DFT results

Within r²SCAN with HSE06 band edges, Ba on BAs(001) (remark: this method failed a lab check: a barrier's change between two contacts on one III–V crystal; this method failed a lab check: a barrier's change between two nitrides or other such compounds on Si or Ge) is found to have an electron barrier of 1.42 eV and a hole barrier of 0.343 eV.

Within r²SCAN+rVV10 with HSE06 band edges, the NiSi2(110) [Fm-3m]/TiO2(100) [P42/mnm] interface (remark: this method failed a lab check: a barrier's change between two metals on one substrate) is found to have an electron barrier of 0.473 eV and a hole barrier of 2.90 eV.